ZnPd2V (P4/mmm), neutral vanadium-site vacancy, 32-site supercell, all Δμ = 0 relative to the elemental phases / r2SCAN+SOC (remark: doubtful: it includes the strain energy of another functional's geometry) / formation energy E_f: 2.03 eV
Ge9Si5 (Cm), neutral Si-site vacancy (site 1 of 5), 42-site supercell, μ_Si at the Si-rich limit / r2SCAN meta-GGA / formation energy E_f: 3.09 eV